Q: What does r2SCAN+rVV10 give for the reaction O-H* + O-B(NMe2)2* → (O)2B(NMe2)* + HNMe2 (later ligand exchange; following O-H* + B(NMe2)3 → O-B(NMe2)2* + HNMe2; the grafted B is bonded to one O of the surface) on a-SiO2 slab with a surface OH concentration of 4.1 per nm² (1.45 nm² cell) (remark: one patch of a glass that a learned potential made)?
A: The product bond length r(B–O) for the newly formed bond is 1.40 angstrom.